First-principles data

Calculations on the (100) surface of CuB4O7 (Cmcm) (ending in O over B) with r2SCAN meta-GGA yield a sphere-integrated magnetic moment of the topmost copper atoms of 0.69 Bohr magnetons.

Calculations on Zn vacancy in Zn2GeSiN4 (P21) (site 2a at 0.08 0 0.37) with r2SCAN with HSE06 band edges (remark: further charges may be stable) yield a PL band width W(300 K) for electron capture by the -1 state of 0.55 eV.

Calculations on Eu on the Ga site (EuGa) in CuPt-ordered Ga₀.₅Al₀.₅As with r2SCAN with HSE06 band edges (remark: further charges may be stable) yield a (−/0) defect level above the top of the valence band of 1.00 eV and a (−/0) defect level below the bottom of the conduction band of 0.72 eV.

Calculations on a neutral missing Si atom (VSi) in TiCuSi (Pnma) (Si-rich) with r2SCAN meta-GGA yield a ΔEf of 3.0 eV.

Calculations on the (001) face of manganese selenite (P2₁/c) (top layer MnO, then O, from the bulk band edges) with r2SCAN+U yield a valence band maximum below the vacuum level of 5.9 eV.

With r2SCAN+U, we obtain for the (102) face of Ba₂CoF₆ (I4/mmm) (top layer a half-occupied layer of F, then Ba) a surface relaxation Δz of the outer F atoms (relative to the slab center, outward positive) of -0.39 angstrom.

Calculations on Cl on the O site (ClO) in BaIn₂O₄ (P2₁/m) (site 2e at 0.04 0.25 0.69) with HSE06 hybrid DFT yield a (0/+) defect level above the top of the valence band of 3.67 eV and a (0/+) defect level below the bottom of the conduction band of 0.03 eV.

Calculations on the (001) surface of LaIrO3 (Pnma) (ending in 2 O over O) with r2SCAN meta-GGA yield an isotropic surface stress f (tensile positive) of 4.1 N/m.

Calculations on the (111̄) face of BeAs₂ (C2/c) (top layer Be₃As₃, then 4 As, from the bulk band edges) with HSE06 hybrid DFT yield a valence band maximum below the vacuum level of 5.1 eV.

Calculations on a Si–Sr defect pair (SiHf–SrHf) in ordered Hf₀.₅Zr₀.₅O₂ (Pc) (an ordered alloy) with PBE0 yield a binding energy Eb for (Si_Hf–Sr_Hf)[2−] from Si_Hf[0] + Sr_Hf[2−] (positive means attraction) of 0.81 eV.

Calculations on MoN2 (P63/mmc) with r2SCAN with HSE06 band edges yield a p-type limit of EF − EV of -1.81 eV and an EC − EF at the n-type dopability limit of -0.63 eV.

Calculations on a neutral missing Hf atom (VHf) in HfCuSi₂ (P4/nmm) (Hf-rich) with r2SCAN meta-GGA yield a formation energy without structural relaxation of 4.76 eV and a total magnetic moment change ΔM of 0.0 Bohr magnetons.